Compound	Symmetry	Case	Functional	Remark	Result
thortveitite-type scandium pyrogermanate	-	neutral vacant Ge site (Vac_Ge), Ge-rich	r²SCAN	-	defect formation enthalpy ΔH_f 9.11 eV
BaIr2O6	P-31m	neutral vacant Ir site (Vac_Ir), Ir-rich	r²SCAN	-	ΔE_f without atomic relaxation 7.56 eV; ΔM_tot 3.1 Bohr magnetons
4H-silicon carbide	-	N–P complex (N_C–P_Si)	HSE	-	metastable (2+/+) CTL above the VBM 2.07 eV; metastable (2+/+) CTL below the CBM 1.07 eV; metastable (+/0) CTL above the VBM 1.98 eV; metastable donor ionization energy (+/0) 1.16 eV
HfxZr1−xC (x = 0.5)	Fm-3m	statistically disordered mixed crystal	r²SCAN	-	atomic volume 12.8 Å3/atom
Na4P4O8N4H4·2H2O	C2/c	(100) surface, ending in half a plane of Na2H2 over O	r²SCAN	-	shift of the outer Na atoms toward the vacuum, relative to the slab midplane -0.94 Å; shift of the outer H atoms toward the vacuum, relative to the slab midplane -0.12 Å
α-quartz silica	P3_221	Mg–F complex (Mg_Si–F_i)	HSE	Mg_Si–F_i(-3) may not be converged; Mg_Si–F_i can rearrange into a lower defect; shallow levels aren't counted	lower limit of the stable charge-state range -3 e
Ti3C2O(131)	C2/m	Ti3C2O-terminated, with Ti3C2O beneath	r²SCAN	-	work function Φ 3.19 eV
diamond-cubic germanium	Fd-3m	substitutional La (La_Ge)	r2SCAN with HSE06 band edges	further charges may be stable	no. of unpaired electrons for defect charge +1 0.00; no. of unpaired electrons for defect charge 0 1